Simulation summary

At the r2SCAN meta-GGA level, NiZr glass (remark: a learned potential made the glass; this method failed its lab check) shows a κ_tot at 600 K of 9.43 W m⁻¹ K⁻¹.
According to r2SCAN meta-GGA, amorphous Si21.2Ge8.2B4.8O65.9 (remark: a learned potential made the glass) has a static relative permittivity of 4.279.
According to r2SCAN meta-GGA, molybdenum-titanium-tantalum glass (72 at.% Mo, 16 at.% Ti and 12 at.% Ta) (remark: a learned potential made the glass; some cells are partly ordered) has a harmonic c_V at 500 K of 0.248 J/g·K and a harmonic c_V at 600 K of 0.250 J/g·K.
According to r2SCAN+rVV10, amorphous Sb28Se62Te10 (remark: a learned potential made the glass; this method failed its lab check; its conductivities tend to be low) has a vibrational thermal conductivity at 100 K in the Allen–Feldman model of 0.147 W m⁻¹ K⁻¹, a vibrational thermal conductivity at 150 K in the Allen–Feldman model of 0.156 W m⁻¹ K⁻¹, a vibrational thermal conductivity at 200 K in the Allen–Feldman model of 0.159 W m⁻¹ K⁻¹, a vibrational thermal conductivity at 250 K in the Allen–Feldman model of 0.161 W m⁻¹ K⁻¹, a vibrational thermal conductivity at 400 K in the Allen–Feldman model of 0.163 W m⁻¹ K⁻¹ and a vibrational thermal conductivity at 500 K in the Allen–Feldman model of 0.164 W m⁻¹ K⁻¹.
At the r2SCAN+rVV10 level, amorphous Si93Mg7 oxynitride with 82% N (remark: a learned potential made the glass) shows a density ρ of 2.932 g/cm3, an E-modulus of 217.069 GPa, an average cation CN of 4.040, a mean bond length ⟨d⟩ of 1.760 angstrom and a formation energy relative to the pure elements of -1.369 eV atom⁻¹.
According to r2SCAN+rVV10, amorphous Hf27.8Al6.8La3O46.8N15.6 (remark: a learned potential made the glass) has a mean Born charge of Al of 2.94 e, a mean Born charge of Hf of 4.75 e, a mean Born charge of La of 4.36 e, a mean Born charge of N of -3.06 e and a mean Born charge of O of -2.50 e.
According to r2SCAN meta-GGA, iron-cobalt-boron glass (56 at.% Fe, 24 at.% Co and 20 at.% B) (remark: a learned potential made the glass; this method failed its lab check) has a lattice thermal conductivity at 300 K of 0.96 W m⁻¹ K⁻¹.
At the r2SCAN meta-GGA level, amorphous Fe78Co12Zr10 (remark: a learned potential made the glass; some cells are partly ordered; this method failed its lab check) shows a lattice thermal conductivity at 300 K of 0.84 W m⁻¹ K⁻¹.
At the r2SCAN with HSE06's shift level, amorphous germanium-antimony-tellurium (14 at.% Ge, 29 at.% Sb and 57 at.% Te) (remark: a learned potential made the glass) shows a n at 1550 nm of 4.825.
According to r2SCAN+rVV10, amorphous C:H (20 at.% H, ρ = 2.310 g/cm³) (remark: a learned potential made the glass) has a harmonic c_V at 100 K of 0.122 J/g·K, a harmonic c_V at 150 K of 0.268 J/g·K, a harmonic c_V at 200 K of 0.438 J/g·K, a harmonic c_V at 250 K of 0.618 J/g·K, a harmonic c_V at 300 K of 0.796 J/g·K and a harmonic c_V at 400 K of 1.12 J/g·K.
According to HSE06 hybrid DFT, substitutional F on the O site in amorphous Si4N2O5 (site average) (remark: this method missed its lab check in oxides; a learned potential made the glass; HSE06 spreads holes too much in silica; only 1 of 6 sites gave a value) has a vertical transition level (-1 → 0) relative to the valence band maximum of 0.29 eV and a vertical defect level below E_c, charge state -1 to 0 of 5.03 eV.
At the r2SCAN with HSE06's shift level, amorphous SiN0.852 (ρ = 2.385 g/cm³) (remark: a learned potential made the glass; this method failed a lab check: refractive index) shows a n at 633 nm of 2.641.
According to r2SCAN meta-GGA, iron-silicon-boron glass (78 at.% Fe, 13 at.% Si and 9 at.% B) (remark: a learned potential made the glass) has a harmonic c_V at 100 K of 0.240 J/g·K, a harmonic c_V at 150 K of 0.340 J/g·K, a harmonic c_V at 200 K of 0.398 J/g·K, a harmonic c_V at 250 K of 0.432 J/g·K, a harmonic c_V at 300 K of 0.454 J/g·K and a harmonic c_V at 400 K of 0.478 J/g·K.
At the r2SCAN+rVV10 level, amorphous Ti23.1Pb15.4O61.5 (remark: a learned potential made the glass) shows a harmonic c_V at 100 K of 0.174 J/g·K, a harmonic c_V at 150 K of 0.245 J/g·K, a harmonic c_V at 200 K of 0.299 J/g·K, a harmonic c_V at 250 K of 0.339 J/g·K, a harmonic c_V at 300 K of 0.368 J/g·K and a harmonic c_V at 400 K of 0.405 J/g·K.
At the r2SCAN meta-GGA level, amorphous Fe3Ge2 (remark: a learned potential made the glass; some cells are partly ordered) shows a harmonic c_V at 100 K of 0.247 J/g·K, a harmonic c_V at 150 K of 0.314 J/g·K, a harmonic c_V at 200 K of 0.347 J/g·K, a harmonic c_V at 250 K of 0.364 J/g·K, a harmonic c_V at 300 K of 0.374 J/g·K and a harmonic c_V at 400 K of 0.384 J/g·K.
According to r2SCAN+rVV10, amorphous silicon-arsenic-tellurium (10 at.% Si, 15 at.% As and 75 at.% Te) (remark: a learned potential made the glass) has a static relative permittivity of 31.1.